With r²SCAN on r²SCAN+rVV10 geometries, we obtain for a surface Hf atom (bonded to 4 O, and to O of the adsorbate; 0.9 Å below the adsorbate-free surface's top heavy atom) beside intact adsorbed H2O2 on bare, unpassivated (001) surface of the monoclinic polymorph of HfO2 (coverage 0.95 per nm²) (remark: the surface is metastable, as it has a lower form; at best metastable, as a reacted form is lower; a bond of the surface opens) a Bader charge of Hf (ground state) of 2.54 e and a Bader charge of Hf (with the core hole, counting its charge) of 2.69 e.